Simulation summary

Formula  Space group  Functional  Result
Sr5Al2Si7  C2/m  r2SCAN  plasma frequency 1.48 eV; r.m.s. Fermi speed 2.59 ×10⁵ m/s; figure of merit ρ0λ 63.2 ×10⁻¹⁶ Ω m²; smallest intraband plasma frequency 1.22 eV; largest principal value of ωp 1.69 eV; ρλ product along the best axis 53.3 ×10⁻¹⁶ Ω m²
Zr3GeC  Cmcm  r2SCAN  2p-projected electron count per C site in the occupied bands 3.3; DOS-weighted average of E − EF over occupied C 2p states -3.01 eV